Simulation summary

Crystal, Space group, Case, Theory, Remark, Result
clean (111) surface of copper, -, "reaction MoO2Cl2 → MoO2Cl* + Cl* at a full inhibitor layer of 3-hexyne (bound by hexyne → C6H9* + ½ H2; 2.7 per nm²), less one molecule per cell,, lateral cell area: 1.48 nm²", r2SCAN+rVV10, "not checked against measurements; from a constrained structure, not a true saddle; the inhibitors move aside, over an unknown barrier", "E_TS − E(separated reactants) -1.91 eV; ΔE_TS = E_TS(with inhibitor) − E_TS(without inhibitor), best site on each surface -0.54 eV"
gas-phase dissociative ionization e⁻ + AlMe3(NMe3) → AlMe2(NMe3) + CH3⁺ + 2 e⁻, -, -, B2GP-PLYP-D3(BJ)//ωB97X-D3(BJ), not checked against measurements, 0 K thermochemical threshold energy 13.40 eV
glassy Al3O3N, -, "reaction Al-O + H2O → Al-OH + H-O of one molecule with one Al-O bond, one representative 1.79 Å bond, attacked Al coordinated by 2 O and 2 N, leaving O by 3 Al at 89° and 131° to that bond", r2SCAN on r2SCAN+rVV10 geometries, "barely checked against measurements; a learned potential made the glass; other bonds change too; probably about 0.2 eV too low, to judge by coupled cluster on molecules; the search is unsure in glasses with a metal; includes the molecule's move from another atom, where it may react more easily; the attacked bond doesn't fully break", ΔE‡ relative to the molecule's lowest minimum beside the bond 0.62 eV
Si(111) whose top-layer Si atoms each carry one H, -, "etch step (*Si)GeF3 + HF(g) + H2O(g) → *SiH + GeF4(g) + H2O(g) (HF breaking the last Ge-Si back bond, with H2O as the proton's relay), lateral cell area of 1.15 nm²", r2SCAN+rVV10, this method missed its lab check on barriers, activation barrier relative to the adsorbed state 1.82 eV; transition-state energy vs. reactants at infinite separation 0.83 eV; reverse activation energy from the adsorbed products 1.28 eV
gas-phase dissociative ionization e⁻ + MoCp(CO)2(NO) → Mo(CO)2(NO)⁺ + Cp + 2 e⁻, -, -, B2GP-PLYP-D3(BJ)//ωB97X-D3(BJ), not checked against measurements, 0 K thermochemical threshold energy 12.08 eV
"Co native oxide surface model: wurtzite CoO(0001), 5.7 OH/nm², all bridging", -, "reaction Ru(tmm)(CO)3 → C7H5O3Ru* + H* (by C-H scission, and then H2O leaves to the gas, taking the surface's OH with it; Ru(tmm)(CO)3 = tricarbonyl(trimethylenemethane)ruthenium), in-plane cell area 1.40 nm², pressure of the gas 10 Pa", transition-state theory on HSE06-D3(BJ)//r2SCAN+rVV10, r2SCAN+rVV10 missed its lab check on sticking probabilities; a lower path may exist; with estimated vibrations, Arrhenius activation energy for reaction from the adsorbed state (250 °C) 0.85 eV; base-10 logarithm of the unimolecular rate constant from the adsorbed state in s⁻¹ at 250 °C 4.2; log10 of the reverse rate constant in s⁻¹ at 250 °C 8.6; log10 of the fraction of impinging molecules that react at 250 °C -12.1
alpha-aluminium oxide, "R-3c, No. 167", "substitutional cadmium on the aluminum site, net magnetization 2 μB (q = +1), 1 μB (q = 0)", DFT-r2SCAN, "the carrier changes its orbital on the way; a real capture probably passes through an excited state; such barriers missed their lab check, and real ones can be far lower", classical hole capture barrier at charge 0 from the configuration coordinate diagram 0.01 eV; Marcus barrier height for hole trapping at the defect with charge 0 0.01 eV
clean (0001) surface of ruthenium, -, "reaction [C5H6O2]H* + MoO2Cl2 → [C5H6O2]MoOCl2(OH)* at a full inhibitor layer of acetylacetone (enol) (bound by Hacac → C5H7O2* + ½ H2; 2.5 per nm²), in-plane cell area 1.57 nm², pressure of the gas 10 Pa", transition-state theory on r2SCAN+rVV10, "not checked against measurements; the product can fall back, so it assumes a further step that takes 1 s; with estimated vibrations", "log10 of the site-normalized net reaction rate in s⁻¹ at 250 °C, with competing channels neglected 4.2; log10 of the site-normalized net reaction rate in s⁻¹ at 400 °C, with competing channels neglected 4.1; log10 of the site-normalized net reaction rate in s⁻¹ at 550 °C, with competing channels neglected 1.7"